Computed values

Fe₃CaSr₂Si₆ (C2/m) / PBEsol / bulk modulus B: 95 GPa
Al₃Au₅AgZr₃ (Imm2) / r2SCAN+rVV10 / electronic density of states near the Fermi level (within about 0.4 eV): 0.319 states/eV per atom
Pt₂FeHf (P4/mmm) / r²SCAN / calculated band-gap energy: 0.00 eV
AgLiO₂ (C2/c) / HSE06 / calculated lowest direct bandgap: 2.946 eV
Fr2CuAgTiS4 (C222) / rVV10 / calculated lowest direct bandgap: 1.956 eV
SbTaO₄ (I4₁/a) / LDA / CBM effective mass: 0.82 m₀
SrCuGe (P63/mmc) / PET-MAD-S 1.6 (machine-learned potential) / volume per atom: 23.3 Å³/atom
Sb₃Se₂ (R3̄m), biaxially strained by -3.6% in the (0001) plane / HSE06 / wavenumber of the lowest-lying optical phonon at the Brillouin zone centre (negative if imaginary): 30.67 cm^-1
BSe (Fmm2) / r2SCAN+D3(BJ) / calculated band-gap energy: 2.12 eV
SnZnCuTi (Pmmm) / WC / electronic density of states near the Fermi level (within about 0.2 eV): 0.433 states/eV per atom / mean magnitude of the group velocity on the Fermi surface: 4.690 10⁵ m/s
AlB₅N₆ (P3m1), pressure: 2.5 GPa / DD-RSH-CAM / calculated band-gap energy: 5.60 eV
SiGe₃S₄Se₄ (P1) / PET-OMat-S (machine-learned potential) / bulk modulus B: 17 GPa
Zn₃CaSeTe₃ (R3m) / r2SCAN+D4 / calculated band-gap energy: 1.81 eV
Sn₂Cu₂Ni₃Co (Fmmm), pressure: 6 GPa / PBEsol / volume per atom: 12.3 Å³/atom
AlCuCoNb (F4̄3m) / PBEsol / bulk modulus B: 194 GPa
Rh3Si (P4/mmm) / PBEsol / in-plane Drude plasma frequency: 5.833 eV / unscreened plasma frequency along c: 4.425 eV / mean ρ_0 × λ over crystal directions: 6.665 10⁻¹⁶ Ω m² / ρ_0λ within the basal plane: 6.072 10⁻¹⁶ Ω m² / ρλ figure of merit for c-axis transport: 8.284 10⁻¹⁶ Ω m² / Poisson's ratio (Voigt–Reuss–Hill average): 0.314